First-principles data

| Compound | System | Functional | Bond length B-F (at the defect) [Å] | Net spin moment [μB] |
|---|---|---|---|---|
| 4H-SiC | F_i-B_C pair, 4H polytype, charge state 0, point group Cs | DFT (r2SCAN) | 1.479 | 0 |